Calculated properties

[r²SCAN on HSE06 geometries] wurtzite GaN [P63mc], B on Ga's site next to interstitial F, charge 0, spin 1/2, about Cs symmetry, nucleus: Ga with 4 N at 1.94 to 1.96 Å, 2.97 Å from the atom with the most spin, mean of 2 alike (remark: the isotropic part lacks core polarization; in a test radical the isotropic part was over 25% off the all-electron value): ⁶⁹Ga isotropic hyperfine coupling = -2.81 MHz, ⁶⁹Ga anisotropic hyperfine parameter b (A∥ = a + 2b) = 0.52 MHz
[PBEsol on HSE06 geometries] monoclinic gallium sesquioxide, complex of a Ge-on-Ga substitution and a Zn-on-Ga substitution, charge +1, spin 1/2, on the Ga site with 4 O at a mean 1.84 Å and the Ga site with 4 O at a mean 1.84 Å, about C1 symmetry, nucleus: Ga with 4 O at 1.83 to 1.87 Å, 3.27 Å from the atom with the most spin (remark: the isotropic part lacks core polarization): ⁶⁹Ga isotropic hyperfine coupling = -28.8 MHz, ⁶⁹Ga anisotropic hyperfine parameter b (A∥ = a + 2b) = 0.81 MHz